DFT results

Formula, Case, Theory, Remark, Result
amorphous In-Ga-Zn-O (In:Ga:Zn = 3:1:1), "Ga atom (neighbours O at 1.87, 1.91 and 1.96 Å; nearest metal Ga at 2.89 Å; 1.64 Å from the defect) with the most spin in its sphere at an O vacancy with one H 2.4 Å away (charge 0; as H on metal; the missing O was bonded to 3 In and 1 Ga; the metals nearest to the vacant site are Ga at 1.6 Å, In at 2.3 Å, In at 2.5 Å, In at 3.6 Å and Ga at 3.8 Å)", HSE06 on r2SCAN geometries, not checked against measurements; a learned potential made the glass; it may ionize in a larger cell; this method's Ga and In couplings were 30 to 70% too small in two measured radicals; the isotropic part lacks core polarization; this form is never the stable one in HSE06, isotropic component of the ⁶⁹Ga hyperfine coupling tensor 3646 MHz; smallest-magnitude principal value of the ⁶⁹Ga hyperfine tensor 3589 MHz; ⁶⁹Ga hyperfine principal value (intermediate in magnitude) 3590 MHz; largest-magnitude principal value of the ⁶⁹Ga hyperfine tensor 3760 MHz
parallel bilayer of H-WTe2 on SnS2 in AbC AbA stacking, "sites lettered from the bottom, anions in capitals, strained to a common lattice", rev-vdW-DF2, "not checked against measurements; rough, as the gap is nearly or fully closed", electrostatic potential step Δφ across the slab (vacuum above minus below) 328.3 mV; rigid-layer shear mode frequency 17.2 cm^-1; rigid-layer breathing mode frequency 27.2 cm^-1
"SiO2(101) (α-cristobalite, 4.9 single silanols/nm²)", "band of the bend of OH bonded to Ga and Si (one mode per cell) at the reacting site before the step Ga-O-H* + HfCl4 → Ga-O-HfCl3* + HCl (earlier: GaMe3 binds at O-H and loses Me as CH4, then H2O replaces the grafted group's Me with OH, releasing CH4 (twice)), 1.6 nm² cell", r2SCAN+rVV10, such values missed their lab check in r2SCAN+rVV10, harmonic frequency 1096 cm^-1
free-standing (001) slab of monoclinic (P21/c) ZrO2 with 6 cation layers, "2×1 cell, bare, doped with 2 Dy for Zr and 1 O vacancy per 54 Å² cell, dopants in the second cation layer", r2SCAN+rVV10, this method missed its lab check; includes a lasting rearrangement of the host; includes the doped film's leaving its phase with the dopants in the middle, "E_seg(Dy) vs. slab center, negative means segregation is favored -0.204 eV per Dy"
reaction Pt(CH2)(CH3)(cod)* → Pt(CH3)(cod)* + CH2* on Pt(111), "cod: 1,5-cyclooctadiene", harmonic transition-state theory on rev-vdW-DF2, "this method missed its lab check on barriers; an adsorbate's ring lies on the surface, and has nearly left its metal", lg(k_fwd/s⁻¹) at 200 °C 9.4; lg(k_fwd/s⁻¹) at 300 °C 10.2; lg(k_fwd/s⁻¹) at 400 °C 10.7
amorphous In-Ga-Zn-O (In:Ga:Zn = 5:1:6), "O atom (bonded to 3 In and 1 Zn at 2.06 to 2.35 Å), defect-free, quenched sample 5", HSE06 on r2SCAN geometries, such values missed their lab check; a learned potential made the glass, ¹⁷O quadrupole coupling constant (C_Q) 3.33 MHz
"α-phase Al2O3(0001) surface after hydroxylation, with an areal density of bridging OH of 15.3 nm⁻²", "reaction O-AlMe(OiPr)* + OH → O-Al(OH)(OiPr)* + Me (ligand's substitution by a radical; following O-H* + AlMe2(OiPr) → O-AlMe(OiPr)* + CH4; the grafted Al is bonded to one O and one OH of the surface), 1.37 nm² cell", RPBE//r2SCAN+rVV10, not checked against measurements; no saddle was found, "Ea,overall incl. desorption (largest energy increase from any state to a later one) 0.00 eV"
abstraction reaction Cu(iPr-amd) + O -> Cu(CH3CH(CH3)NC(CH3)NC(CH3)CH3) + OH (gas phase), "iPr-amd: N,N'-diisopropylacetamidinate", PW6B95-D3(BJ)//ωB97X-D3(BJ), the same calculation in ωB97M-V missed its lab check on activation energies; the saddle lies below the separated products, 298 K activation enthalpy for the triplet channel measured from the separated-reactant asymptote -179.5 kJ mol⁻¹